Calculated properties

- Zr3TiVN5 [Imm2]: PBEsol (remark: not the ground state) V/N 10.8 A^3/atom
- MnFe2Ni3 (101) surface [P4/mmm], 4.8 Å film: MEAM (force field) surface formation energy 2.03 J m⁻²
- Zr8In2C3N3 [P-3m1], W dopant on a Zr site (next to 6 C), 1 in 24: r2SCAN+SOC (remark: doubtful: it includes the strain energy of another functional's geometry) ΔE_sub 2.24 eV
- body-centered cubic gold: LDA density of states N(E) averaged over approximately E_F ± 0.4 eV 0.285 states/eV per atom
- Nb4SbSe8 [F-43m], (001) surface, 10.6 Å film: HISS density of states N(E) averaged over approximately E_F ± 0.2 eV 0.247 states/eV per atom
- SrCa2Te3 (001) surface [Immm], 6.8 Å film: HSE06 average nearest-neighbor distance 3.184 Å, extent of the slab's atomic coordinates along the surface normal 4.823 Å, min. internuclear distance 3.107 Å
- silver tantalate [R-3c], Nb dopant on a Ta site, 1 in 8: HSE06 calculated maximum bandgap in the neighbourhood of the Fermi energy 3.136 eV, calculated energy gap between occupied and unoccupied states 3.136 eV
- ordered Ag2HgSi0.5Ge0.5S4 [Pm]: HSE06 average nearest-neighbor distance around Si (CN = 4) 2.135 Å, average nearest-neighbor distance around Ge (CN = 4) 2.224 Å
- BaMgAu2Al2 (11-20) surface [P-3m1], 4.5 Å film: mBEEF electron work function 3.70 eV
- Tl2ZrBr6 [R-3], Pb dopant on a Tl site, 1 in 8: r2SCAN+rVV10 M_tot per cell 1 Bohr magnetons, maximum atom-resolved spin moment 0.180 Bohr magnetons
- Ti2NbZn3 [P4/mmm], (110) surface, 6.0 Å film: HSE06 (remark: doubtful: it includes the strain energy of another functional's geometry) surface formation energy 2.04 J m⁻²
- Ni2CuIn [I-4m2], neutral Ni vacancy (site 2 of 2), 32-atom cell, from the pure elements: r2SCAN E_form 0.44 eV
- Sn5S8Se2 [C2/m], sheet, 2 layers: rVV10 hole effective mass (harmonic mean over directions) 0.471 m_e
- NbNi [P4/mmm], (110) surface, 3.8 Å film: LDA (remark: doubtful: it includes the strain energy of another functional's geometry) surface formation energy 2.45 J m⁻²
- TiNiAl2 [Cmcm]: MEAM (force field) (remark: doubtful: it relaxed to a cell whose proportions differ from the given one's by over 8%) lowest zone-center optical phonon frequency (negative if imaginary) 146.7 1/cm
- HfPtPd2 [Cmcm], (001) surface, 4.6 Å film: HSE06 (remark: doubtful: it includes the strain energy of another functional's geometry) surface formation energy 1.67 J m⁻²